DFT results

GGA-PBEsol predicts that MgSiS3 (R-3) has a static relative permittivity of 14.2. r2SCAN+D3(BJ)-ATM predicts that tetragonal Pd5SnSe2 (I4/mmm) has a cell volume per atom of 18.1 Å³/atom. r²SCAN gives tetragonal Sc5Co4Pt (P4/mmm) a frequency of the lowest Γ-point optical mode (negative values denote imaginary frequencies) of 58.61 cm⁻¹. GGA-PBEsol predicts that orthorhombic ZrGeO4 (Cmmm) has a computed electronic band gap of 1.37 eV. GGA-PBEsol predicts that CsRbNa2Ti2O6 (Amm2) has an orientationally averaged electronic relative permittivity ε_r,∞ of 3.554 and a zero-frequency electronic refractive index (directional average) of 1.885. HSE06 predicts that orthorhombic La3Al2 (Immm) (at the lattice parameters of La3In2) (remark: without LO-TO splitting) has a highest-frequency Γ mode without LO–TO splitting of 256 cm⁻¹. GGA-PBEsol predicts that tetragonal Al2BP3 (I-4m2) (shear strain of +6.75% between the [001] and [110] directions) (remark: without LO-TO splitting) has a highest-frequency Γ mode without LO–TO splitting of 647 cm⁻¹. MS-B86bl predicts that Li2TlAsI6 (R-3) (remark: doubtful) has a CBM effective mass of 0.58 mₑ. r2SCAN+rVV10 gives orthorhombic VCr3B2 (Fmm2) (under uniaxial strain of -0.8% in the [001] direction) a near-Fermi-level density of states (DOS, window half-width ≈ 0.2 eV) of 0.740 states/eV per atom, an E_strained − E_unstrained of 0.844 meV atom⁻¹ and a uniaxial stress (+ tensile, − compressive) of -3.546 GPa. HSE06 predicts that tetragonal SnSi6C (P-42m) (+1.2% isotropic strain within the (001) plane) has an E_strained − E_unstrained of 2.992 meV atom⁻¹ and an average in-plane stress (tensile positive) of 2.122 GPa. rVV10 gives Rb2Ag2TiSe4 (C222) (remark: doubtful) a hole effective mass m_h* harmonically averaged over directions of 0.748 mₑ. r2SCAN+SOC predicts that trigonal AuBiAs (P3m1) has a near-Fermi-level density of states (DOS, window half-width ≈ 0.2 eV) of 0.490 states/eV per atom and a mean magnitude of the group velocity on the Fermi surface of 7.963 10⁵ m/s. GGA-PBEsol gives Lu2TaNbO8 (I-4) a CBM effective mass of 2.92 mₑ. r²SCAN gives CaZrF6 (Cmme) a frequency of the lowest Γ-point optical mode (negative values denote imaginary frequencies) of -37.16 cm⁻¹, an orientationally averaged electronic relative permittivity ε_r,∞ of 2.421 and a zero-frequency electronic refractive index (directional average) of 1.556. SevenNet-0 (machine-learned potential) gives tetragonal Ge4S2SeTe (P4mm) a ΔH_f of -0.15 eV atom⁻¹. PET-OMat-S+D3(BJ) (machine-learned potential) gives rhombohedral Ga3Al2As4Sb (R3m) a frequency of the lowest Γ-point optical mode (negative values denote imaginary frequencies) of 40.03 cm⁻¹, a κ_l,avg (300 K) of 19.13 W/(m·K), a phonon thermal conductivity κ_ph in the plane normal to c at room temperature of 21.51 W/(m·K), a c-axis component of the lattice thermal conductivity tensor at room temperature of 14.37 W/(m·K) and a Tr(κ_L)/3 at room temperature with zero isotopic mass variance of 19.39 W/(m·K). LDA gives monoclinic In4S4TeSe (C2/m) (remark: doubtful: it includes the strain energy of another functional's geometry) a ΔH_f of -0.45 eV atom⁻¹. PET-OMAD-S (machine-learned potential) predicts that monoclinic CuAu2Ag6Sn3 (C2/m) has a θ_D from elastic constants of 160.2 K. r²SCAN predicts that orthorhombic MgAuAl (Cmcm) has a near-Fermi-level density of states (DOS, window half-width ≈ 0.2 eV) of 0.273 states/eV per atom, a direction-averaged Drude plasma frequency of 6.247 eV and a directionally averaged resistivity–mean free path product of 12.43 10⁻¹⁶ Ω m². r²SCAN predicts that tetragonal Zn5SSe4 (I-4m2) has a ΔH_f of -0.87 eV atom⁻¹. GGA-PBEsol predicts that MnPtNi2 (I-4m2) has a near-Fermi-level density of states (DOS, window half-width ≈ 0.4 eV) of 1.429 states/eV per atom, a spin polarisation in the vicinity of the Fermi level of 31.81 %, a maximum zone-centre phonon frequency ω_max of the modelled cell of 280.4 cm⁻¹ and a largest on-site spin moment of 2.917 μB. r2SCAN+rVV10 gives orthorhombic RuCu5 (Cmmm) a near-Fermi-level density of states (DOS, window half-width ≈ 0.2 eV) of 0.771 states/eV per atom. r²SCAN gives hexagonal Ag2GaAlO4 (P-6m2) (remark: doubtful: two programs disagree under PBEsol) a hole effective mass m_h* harmonically averaged over directions of 1.335 mₑ. GGA-PBEsol predicts that monoclinic PbCd3SeS3 (Cm) has a cell volume per atom of 27.3 Å³/atom. GGA-PBEsol predicts that SrCa2TeO6 (R-3) has a static relative permittivity of 12.0. PET-OMat-S (machine-learned potential) predicts that monoclinic BaSr7Pb16 (Pm) has a cell volume per atom of 34.9 Å³/atom. GGA-PBEsol predicts that rock-salt HfN (Fm-3m) (under uniaxial strain of +1.6% in the [111] direction, other dimensions fixed) has an in-plane ρλ product of 6.729 10⁻¹⁶ Ω m², a c-axis resistivity–mean free path product of 6.549 10⁻¹⁶ Ω m², an E_strained − E_unstrained of 3.869 meV atom⁻¹ and a uniaxial stress (+ tensile, − compressive) of 6.740 GPa. GGA-PBEsol predicts that Na4Ta3NbO12 (Im-3m) has a computed E_g (direct) of 2.114 eV. HSE12s predicts that monoclinic WS3 (P21/c) has a computed electronic band gap of 1.43 eV. LDA gives cubic TaNiCo4 (F-43m) a near-Fermi-level density of states (DOS, window half-width ≈ 0.2 eV) of 1.815 states/eV per atom, a spin polarisation in the vicinity of the Fermi level of -64.96 % and a largest on-site spin moment of 0.934 μB. optB88-vdW gives tetragonal CaMnSn (P4/nmm) (remark: doubtful: it includes the strain energy of another functional's geometry) a ΔH_f of -0.33 eV atom⁻¹. MACE-MPA-0 (machine-learned potential) gives rhombohedral MgCdZn3S5 (R3m) a Hill shear modulus of 24.48 GPa, an E_VRH of 64.89 GPa, a second-order elastic constant C11 of 95.62 GPa, a second-order elastic constant C12 of 48.04 GPa, a second-order elastic constant C13 of 38.62 GPa and a second-order elastic constant C33 of 116.5 GPa.